First-principles data

CHGNet 0.3.0 (machine-learned potential) gives Mg3SSeTe (P3m1) a volume of 27.8 Å³ per atom.